Compound	Space group	System	Method	Remark	Result
YCaAsS	R3m, No. 160	-	HSE	-	theoretical E_g 0.98 eV
Zn2MgCdS3Se	Pm	-	r²SCAN	-	bulk modulus B_0 66 GPa
ZnBaOS (100) surface	Pca2_1, No. 29	d_slab = 6.2 Å	HSE	-	γ_surf 0.34 J m-2
Pd2Sc2Ge3	P2_1/m, No. 11	-	LDA	-	average DOS within approximately ±0.4 eV of the Fermi level 0.470 states/eV per atom
CuNi5 (101) surface	P4/mmm, No. 123	d_slab = 9.6 Å	GGA-PBEsol	-	net spin moment 0.51 μB/atom
NiPd2Pt2Fe4	-	slab model of the (100) surface, thickness ≈ 11 Å, indices referred to the ordered cell	HSE	-	theoretical E_g 0.00 eV
ordered HfS1.5Te0.5	Pm, No. 6	two-dimensional crystal, 2-layer-thick film	HISS+SOC	-	theoretical min. direct gap 0.814 eV
Ca3GeN	Pm-3m, No. 221	substitutional Si on the Ge site, 1 out of 8	SevenNet-0 (machine-learned potential)	-	substitution energy E_sub 0.34 eV
CaSrGe	P-62m, No. 189	-	GGA-PBEsol	without LO-TO splitting	ω_max(Γ) 210 cm⁻¹
Cu3BaO4	Cmmm, No. 65	substitutional Ag on the Cu site (site 2 of 2), 1 out of 12	r²SCAN	-	unit-cell parameter a 5.558 Å; cell parameter along the b axis 11.05 Å; unit-cell edge length c 3.944 Å; average nearest-neighbor distance at the 4-coordinate dopant site 2.087 Å; ΔV/V (per-atom volumes) 1.313 %
InNa3Cl6	R-3, No. 148	neutral Cl vacancy defect, 30-atom supercell	GGA-PBEsol	-	total magnetization of the cell 1 μB; maximum local spin moment 0.338 μB
BeRb4P2	R-3m, No. 166	-	PET-MAD-S 1.6 (machine-learned potential)	-	volume per atom 35.8 Å³ per atom
ZrNbMn4	P-3m1	-	r²SCAN	-	unit-cell parameter a 5.164 Å; unit-cell edge length c 8.451 Å; mass per unit volume 6.872 g/cm3; nearest-neighbor distance averaged over all atoms 2.706 Å; min. internuclear distance 2.550 Å
Sn3Pd4ScBa2	P-4m2, No. 115	neutral Sc on the Sn site (5-fold site), relative to the pure elements, supercell of 30 atoms	optB88-vdW	doubtful: it includes the strain energy of another functional's geometry	E_f 0.04 eV
BaGeAs	-	slab model of the (11-20) surface, ~9 Å thick, outermost As replaced by Sb	r²SCAN	-	average DOS within approximately ±0.2 eV of the Fermi level 0.367 states/eV per atom
GaPdMg (100) surface	Pnma, No. 62	d_slab = 8.7 Å	HSE	-	average DOS within approximately ±0.2 eV of the Fermi level 0.381 states/eV per atom